DFT results

According to r²SCAN+rVV10, a slab model of the monoclinic Hf0.5Zr0.5O2 (110) surface (P21/c, free-standing, 8 cation layers) (Hf/Zr alternating plane by plane, coverage of 3 added O (as peroxide) per 38 Å² on each face) (remark: not checked against measurements) has a surface energy (mean of both faces, relative to the crystal and free O2 at 0 K) of 2.35 J m⁻², an energy measured from the monoclinic (P21/c) bulk and a reservoir of free O2 at 0 K of 700.8 meV per cation, a parent-crystal ΔE vs. bulk monoclinic (P21/c) of 0.4 meV per cation, an E_ads per O bound as peroxide (vs. bare film + O2, negative if favorable) of 0.434 eV, an absolute vacuum-level difference between the two surfaces of 0.50 eV and a Δ(E_vac − E_VBM) relative to the bare film (bulk VBM, mean of the two faces) of 2.04 eV.